Compound, Space group, System, Functional, Remark, ΔE_f [eV]
InGa2As3, "Pmm2, orthorhombic", "neutral Ga on the In site, vs. pure elements, 24 atoms/cell", PET-MAD-S 1.6+D3(BJ) (machine-learned potential), -, -0.18
Sr3GeO5, "P-43m, cubic", "neutral Ge monovacancy, vs. pure elements, 36 atoms/cell", DFT (r2SCAN), -, 10.25
Mn2RhSe4, P1, "neutral H interstitial, 35-atom cell, from the pure elements", PET-OMat-S (machine-learned potential), -, 0.76
ordered Ti2Ge0.5Si0.5, "P4/mcc, tetragonal", "neutral Ge monovacancy, vs. pure elements, 24 atoms/cell", DFT-LDA, doubtful: it includes the strain energy of another functional's geometry, 3.25
PtGaSi, "P4/nmm, tetragonal", "neutral Pt on the Si site, vs. pure elements, 24 atoms/cell", r2SCAN+rVV10+SOC, -, 1.19
Pt2CuGa, I4/mmm, "neutral Cu-on-Pt antisite, 32-atom cell, from the pure elements", DFT (r2SCAN), -, 0.75
ZrIrAs, "P31m, trigonal", "neutral As monovacancy (next to 6 Ir and 3 Zr), vs. pure elements, 27 atoms/cell", PBEsol+SOC, -, 0.31
ZnGa2GeO6, "P-3m1, trigonal", "neutral Ga on the Zn site, vs. pure elements, 40 atoms/cell", hybrid DFT (HSE06), doubtful: it includes the strain energy of another functional's geometry, -0.82
LaCu10In, "Pmmm, orthorhombic", "neutral Cu monovacancy (site 2 of 5), vs. pure elements, 24 atoms/cell", SCAN+rVV10, doubtful: it includes the strain energy of another functional's geometry, 1.38
Pt3S2Se2Te2, C2/m, "neutral Se-on-Te antisite, 27-atom cell, from the pure elements", HSE06+D3(BJ), doubtful: it includes the strain energy of another functional's geometry, 0.03
K2VBr6, Fm-3m, "neutral V vacancy, 36-atom cell, from the pure elements", DFT (PBEsol), doubtful, 6.64
La4Ni3Sb8, Fmm2, "neutral Ni vacancy (site 1 of 2), 30-atom cell, from the pure elements", DFT (PBEsol), -, 0.55
TaRuPtPd, "Pmmm, orthorhombic", "neutral Pt on the Ta site, vs. pure elements, 32 atoms/cell", hybrid DFT (HSE06), doubtful: it includes the strain energy of another functional's geometry, 3.31
BaMnWO6, "P312, trigonal", "neutral He interstitial defect, vs. pure elements, 27 atoms/cell", MS-B86bl, doubtful: it includes the strain energy of another functional's geometry, 0.60
LaNi3Cu2, P6/mmm, "neutral Cu vacancy, 36-atom cell, from the pure elements", PET-MAD-S 1.6 (machine-learned potential), -, 0.81
TaNi3, P63/mmc, "neutral Ta-on-Ni antisite, 24-atom cell, Ni-rich", MACE-MPA-0 (machine-learned potential), -, 3.22
Ni6ZnGa8, "R-3, rhombohedral", "neutral Ga monovacancy (6-fold site), vs. pure elements, 30 atoms/cell", SCAN+rVV10, doubtful: it includes the strain energy of another functional's geometry, 2.53
CeIrAlH2, P63/mmc, "neutral H vacancy, 30-atom cell, from the pure elements", hybrid DFT (HSE06), doubtful: it includes the strain energy of another functional's geometry, -3.16
V5Mn6Al, Immm, "neutral Mn vacancy (next to 2 Al, 6 Mn and 6 V), 24-atom cell, from the pure elements", mBEEF, doubtful: it includes the strain energy of another functional's geometry, 2.39
Ga5AlN2As4, "P3m1, trigonal", "neutral As monovacancy (site 3 of 4), vs. pure elements, 48 atoms/cell", r2SCAN-L, doubtful: it includes the strain energy of another functional's geometry, 2.60
Y9Al3N2, "P-3m1, trigonal", "neutral N interstitial, vs. pure elements, 28 atoms/cell", PET-MAD-S 1.6 (machine-learned potential), -, -4.93
ordered WGe0.5Si1.5, "P2_1/m, monoclinic", "neutral Si monovacancy (site 1 of 3), vs. pure elements, 24 atoms/cell", hybrid DFT (HSE06), doubtful: it includes the strain energy of another functional's geometry, 2.87
TiRh4Zn2Ge, "P4/mmm, tetragonal", "neutral Ti on the Rh site, vs. pure elements, 32 atoms/cell", PET-OMAD-S (machine-learned potential), -, 1.29
TiMo3Se7Te, P1, "neutral Mo-on-Se antisite (site 2 of 7), 24-atom cell, from the pure elements", DFT (r2SCAN), doubtful: it includes the strain energy of another functional's geometry, 3.78